Formula  Symmetry  Case  Theory  Remark  Result  experimental value
V4Hf3N7  #12  on the lattice of Hf3Nb4N7  HISS  -  theoretical E_g 0.00 eV  -
CoIrCr4Si2  #115  -  DFT-PBEsol  doubtful; without LO-TO splitting  highest phonon wavenumber at q = 0 (without LO–TO splitting) 379 cm^-1  -
PtCoLaSi2  #129  -  DFT-PBEsol  -  cell volume per atom 16.8 Å^3/atom  -
Co3Cu5  P4/mmm  -  HSE12s  -  average DOS within approximately ±0.2 eV of the Fermi level 0.331 states/eV per atom; electron spin polarization in an energy window around E_F -35.85 %; highest spin magnetic moment among all atomic sites 2.413 μB  -
HgMg4Se5  #166  -  DFT (LDA)  doubtful: the gap is so narrow that the bands may be crossed or inverted  theoretical lowest direct bandgap 0.590 eV  -
CaLa2Zn6  P6/mmm  -  PET-OMat-S (machine-learned potential)  -  cell volume per atom 22.8 Å^3/atom  -
C2Cl3N  #36  at 3 GPa  rVV10  -  directionally averaged hole effective mass (harmonic mean) 1.662 m_0  -
In6P3BiSb2  #156  -  M06-SX  -  theoretical E_g 0.00 eV  -
Co3Ga  I4/mmm  -  PET-OMat-S (machine-learned potential)  -  ΔH_f -0.08 eV/atom  -
FeSi-type chromium monosilicide  -  -4.5% uniaxial strain along [110], other dimensions held  DFT-PBEsol  -  average DOS within approximately ±0.2 eV of the Fermi level 1.007 states/eV per atom; elastic strain energy 33.49 meV atom⁻¹; uniaxial stress (tension positive) -20.92 GPa  -
MnPd11  Immm  +1.6% biaxial strain in the (001) plane  DFT-PBEsol  not the ground state  maximum first-shell bond length around palladium 2.805 Å; (001) out-of-plane strain -2.263 %  -
Al8Ga2P4Sb5As  #5  -1% biaxial strain in the (001) plane  CHGNet 0.3.0 (machine-learned potential)  -  elastic strain energy 0.561 meV atom⁻¹; direction-averaged in-plane stress σ_ip (positive for tension) -0.350 GPa  -
ZnF2  Fm-3m  -  HISS  -  theoretical E_g 7.13 eV  ZnF2 (P42/mnm): band gap = 7.0 eV
Ga2AuAgSe4  #40  -  DFT-PBEsol  -  theoretical E_g 0.00 eV  -
Al4InPSb4  #82  at 0.5 GPa  GW (G0W0 from HSE06)  -  theoretical lowest direct bandgap 2.154 eV  -
C2H4N4  #9  -  rVV10  -  theoretical lowest direct bandgap 5.035 eV  -